Mn3Co20B6 [Fm-3m]; DFT (r2SCAN); density: 8.23 g/cm³; energy above competing phases: 44 meV/atom; cohesive energy: 5.01 eV/atom; states at Fermi level: 0.75 per eV per atom
La3NiGa10 [Immm], spin-orbit: if heavy; linear response in r²SCAN; electron-phonon coupling λ in r2SCAN, with any correction for spin-orbit coupling: 0.33
rutile SnO2, gap: G0W0, wavelength: 193, thickness: 500; DFT (r2SCAN); calculated Kane energy of the transition across the least direct gap: 0.00 eV
Li3YBi2 [P-3m1]; r²SCAN+rVV10; density: 6.52 g/cm³; energy above competing phases: -17 meV/atom; cohesive energy: 3.19 eV/atom; states at Fermi level: 0.02 per eV per atom
SrSb3O7 [Pnma]; DFT (r2SCAN); density: 5.34 g/cm³; energy above competing phases: 252 meV/atom; cohesive energy: 4.33 eV/atom; states at Fermi level: 0.09 per eV per atom
ErFe6Ga6 [Immm]; DFT (r2SCAN) (remark: 4f moments left out); magnetic moment: 1.00 μB per atom
Pt7Sb [Fm-3m]; rev-vdW-DF2; magnetic moment: 0.00 μB per atom
HoPt4B [P6/mmm]; DFT (r2SCAN); phonon-limited resistivity at 300 K: 30.8 μΩ cm